DFT results

crystal, space group, case, functional, remark, result
Cs2KOI, P4/mmm, -, vdW-DF3-opt1, -, calculated band gap 0.39 eV
ZnHgS2, Pmn21, +0.75% biaxial strain in the (001) plane, PET-OMAD-S (machine-learned potential), -, "energy relative to the unstrained cell 0.627 meV/atom; mean in-plane stress, positive in tension 0.585 GPa"
InGaNAs, Pm, -, GGA-PBEsol, -, volume 18.8 Å³ per atom
KHF, C2/m, -, r²SCAN, -, energy of formation -1.91 eV per atom
CaMgGa3, I-4m2, -, HSE, -, lowest optical phonon at the zone centre (negative if imaginary) 92.93 cm⁻¹
Cs2SrZnBi2, P-4m2, -, HSE, -, calculated smallest direct gap 0.661 eV; hole mass (harmonic mean over directions) 0.522 m_e
Mg3Au2In, P4/mmm, -, r²SCAN, doubtful: two programs disagree under PBEsol, lattice constant c 10.97 Å
tetragonal copper nitroprusside (FeCuC5N6O), -, +2.4% (001) biaxial strain, HSE, -, volume 20.7 Å³ per atom
In6NP4As, P3m1, -, optPBE-vdW, -, shear modulus (Hill average) 26.94 GPa; Young's modulus (Hill average) 70.09 GPa; elastic constant C11 97.08 GPa; elastic constant C12 41.17 GPa; elastic constant C13 34.09 GPa; elastic constant C33 115.4 GPa
CaBeSi, F-43m, -, HSE, -, calculated band gap 1.11 eV
Hg2ZnSSe2, Imm2, -, r²SCAN, -, energy of formation -0.45 eV per atom
HfSn2Se6, R-3, -, r2SCAN+D3(BJ), -, energy of formation -0.75 eV per atom
PbMg3TeSSe2, Cm, -, GGA-PBEsol, -, bulk modulus 33 GPa
Ru4Al3Ge, P4/mmm, -, WC, -, density of states within about 0.2 eV of the Fermi level 0.704 states/eV per atom
Cu3Au-type Ni3In, -, -, LDA, -, density of states within about 0.4 eV of the Fermi level 1.261 states/eV per atom; spin polarisation near the Fermi level -21.35 %; largest spin moment on one atom 0.211 μB
GaAl3As2Sb2, P3m1, "[0001], [11-20] shear strain component = +1.12%", r²SCAN, -, mean distance to the nearest neighbour 2.521 Å; shortest distance from Al to its first shell of neighbours 2.472 Å; longest distance from Al to its first shell of neighbours 2.669 Å